Computed values

Calculations on an interstitial O atom close to the interface between SiO₂ and 4H-SiC(112̄0) (0.8 Å into the amorphous SiO2 from interface 1, bonded to 2 Si at charge +1, bonded to 2 Si at charge -2) with HISS (remark: one site in one model; its rebonding leaves an atom further out short of a bond; the defect moves or rebonds away from this site; not converged with the cell's size; its depth differs with its charge; the same calculation in HSE06 missed its lab check) yield an effective correlation energy U_eff at charge state -1 of 1.28 eV. With HSE06, we obtain for near-interface Ga vacancy in a pseudomorphic Al₀.₅Ga₀.₅N/GaN(0001) heterostructure (3.5 Å into the Al0.5Ga0.5N from interface 2, the N face, (000-1), of GaN against Al0.5Ga0.5N, at a site bonded to 4 N) (remark: one site in one model; this method missed its lab check) an effective correlation energy U_eff at charge state -1 of 0.43 eV and an effective correlation energy U_eff at charge state -2 of 0.36 eV. Calculations on interstitial H near the Si₃N₄/Si(111) interface (0.6 Å into the amorphous Si3N4 from interface 1, bonded to 1 N at charge +1, bonded to 1 Si at charge -1) with TASK (remark: one site in one model; its rebonding leaves an atom further out short of a bond; the same calculation in HSE06 missed its lab check) yield an effective correlation energy U_eff at charge state 0 of -0.81 eV. With HSE06, we obtain for an As vacancy near the interface of Al2O3 on cation-terminated In0.5Ga0.5As(001) (7.9 Å into the In0.5Ga0.5As from interface 1, the upper cation-terminated (001) face of In0.5Ga0.5As against Al2O3, at a site bonded to 2 Ga + 2 In) (remark: one site in one model; the defect moves or rebonds away from this site; not converged with the cell's size; this method missed its lab check) an effective correlation energy U_eff at charge state -2 of -0.17 eV. Calculations on an O vacancy close to the o-HfO₂(100)/a-SiO₂ heterointerface (0.6 Å into the amorphous SiO2 from interface 1, at a site bonded to 1 Hf + 1 Si) with TASK (remark: one site in one model; the carrier is trapped on other atoms nearby; not converged with the cell's size; the same calculation in HSE06 missed its lab check) yield an effective correlation energy U_eff at charge state -1 of 0.10 eV. With HISS, we obtain for O-vacancy defect near the interface between SiO₂ and Si(111) (2.4 Å into the amorphous SiO2 from interface 1, at a site bonded to 2 Si) (remark: one site in one model; the carrier is trapped on other atoms nearby; its rebonding leaves an atom further out short of a bond; the same calculation in HSE06 missed its lab check) an effective correlation energy U_eff at charge state +1 of -0.48 eV.